First-principles data

Within MACE-MPA-0 (machine-learned potential), Zr2Fe8SiGe3 [Amm2, #38] is found to have a bulk modulus of 161 GPa.
Within GGA-PBEsol, Zr2PtSi2 [P4/mbm, #127] is found to have a bulk modulus of 178 GPa.
HfTiZr2O2 [Pm, #6] was studied in MACE-MPA-0 (machine-learned potential), where its bulk modulus equals 184 GPa.
Within PET-OMAD-S+D3(BJ) (machine-learned potential), ordered HgS0.6Se0.4 [C2, #5] is found to have a bulk modulus of 59 GPa.